Calculated properties

* Mg<sub>3</sub>TeO<sub>6</sub> [R-3, no. 148], gap: HSE06, wavelength: 193, thickness: 500: r²SCAN with independent particles and HSE06's gap, at long wavelengths index of refraction n(λ → ∞) at the independent-particle level 1.75, independent-particle birefringence Δn in the long-wavelength limit 0.004
* (401) Y<sub>4</sub>NCl<sub>5</sub> surface [C2/m, no. 12]: r²SCAN+rVV10 surface energy σ 0.45 J m-2
* BaMgGe [P4/nmm]: r²SCAN density ρ 4.51 g/cc, formation energy with respect to competing phases -102 meV per atom, cohesive energy 3.19 eV per atom, DOS at the Fermi level 0.08 per eV per atom [lab value: density 4.56 g/cm³ (anti-PbFCl type, from cell volume, X-ray)]
* YCo2Ge2 [I4/mmm], wavelength: 633, thickness: 10: PBEsol, for the best-conducting or the mean polarisation lowest plasmon resonance energy (max-conductivity or avg. polarization) 1.70 eV
* MgCd<sub>2</sub>Se<sub>2</sub>S [Cmc2<sub>1</sub>, no. 36]: HSE cell volume per atom 26.8 Å3/atom
* Y<sub>2</sub>PtSe [P6<sub>3</sub>/mmc, no. 194], temperature: 300: Boltzmann equation in r²SCAN (remark: without scattering by electrons; metallic, and in good metals electrons carry most of the heat; the lattice part leaves out scattering by electrons, so may be too high) r2SCAN BTE lattice thermal conductivity at 300 K, averaged over x, y and z 3.94 W/(m K), r2SCAN BTE phonon thermal conductivity κ<sub>ph</sub> in the direction of poorest heat conduction at 300 K 3.80 W/(m K), max/min LTC anisotropy at 300 K (DFT-r2SCAN + BTE) 1.11
* DyTiSbO<sub>6</sub> [Pna2<sub>1</sub>, no. 33], window: 700 1400: r²SCAN dominant Raman peak position (700–1400 cm⁻¹ window) 833 cm-1, dS/dΩ of the strongest Raman line within 700–1400 cm⁻¹ 6.4 10⁻⁹ per cm and steradian, combined scattering efficiency of all Raman peaks from 700 to 1400 cm⁻¹ (longitudinal optical phonons omitted) 11.2 10⁻⁹ per cm and steradian, integrated intensity of the strongest Raman peak between 700 and 1400 cm⁻¹ relative to the whole spectrum 1 %, highest Γ-point phonon frequency without LO–TO splitting 833 cm-1
* (132) CuHg<sub>2</sub>Te<sub>3</sub> surface [Imm2, no. 44]: r²SCAN+rVV10 surface energy σ 0.39 J m-2
* Co3Sn4 [C2/m], (510) surface: r²SCAN surface energy σ 1.08 J m-2
* Sr<sub>3</sub>Fe<sub>3</sub>SbSi<sub>2</sub>O<sub>14</sub> [P321, no. 150]: derived from displacements and Berry phases for the dielectric response (r²SCAN+U) average frequency ω<sub>avg</sub> of the polar lattice vibrations 53 cm-1
* BiScS<sub>3</sub> [Pnma, no. 62]: rev-vdW-DF2 magnetic moment per atom 0.00 μB/atom
* HfZr<sub>2</sub>C<sub>3</sub> [P-3m1, no. 164]: the Boltzmann equation for a metal (on r²SCAN's electron-phonon coupling, with PBEsol's spin-orbit correction) r2SCAN electron mean free path at 300 K, including any spin-orbit correction 24.4 nm, phonon-limited electrical resistivity at 300 K (r2SCAN, including any spin-orbit correction) 16.18 μΩ-cm, electrical resistivity of a square nanowire 8 nm wide at 300 K (r2SCAN, with any SOC correction) 60.3 μΩ-cm, Drude relaxation time at 300 K (r2SCAN, with any spin-orbit correction) 28.9 fs, ratio of the resistivity along the least conductive direction to that along the most conductive 1.00, phonon contribution to the resistivity at T = 300 K along the best-conducting axis 16.16 μΩ-cm
* (103) Nb<sub>3</sub>Cu surface [P4/nmm, no. 129]: r²SCAN surface energy σ 2.33 J m-2
* PN<sub>5</sub>S<sub>3</sub>F<sub>2</sub> [R3m, no. 160]: r²SCAN+rVV10 bulk elastic modulus 12 GPa
* chalcopyrite MgGeP<sub>2</sub>: r²SCAN+rVV10 with independent particles and HSE06's gap, at long wavelengths independent-particle birefringence Δn in the long-wavelength limit 0.042, index of refraction n(λ → ∞) at the independent-particle level 2.87
* FeSi-type RuSi: Boltzmann equation in r²SCAN ratio of coherence conductivity κ<sub>c</sub> to total lattice thermal conductivity κ<sub>L</sub> at 300 K (BTE with the r2SCAN functional) 1.04 %, max/min LTC anisotropy at 300 K (DFT-r2SCAN + BTE) 1.00, r2SCAN BTE phonon thermal conductivity κ<sub>ph</sub> in the direction of poorest heat conduction at 300 K 15.96 W/(m K), average phonon broadening relative to mode frequency at 300 K from the BTE with the r2SCAN functional 0.66 %, r2SCAN BTE lattice thermal conductivity at 300 K, averaged over x, y and z 15.96 W/(m K), mean phonon thermal conductivity κ<sub>ph</sub> at 300 K and 20 nm grain size calculated with the r2SCAN functional 5.14 W/(m K)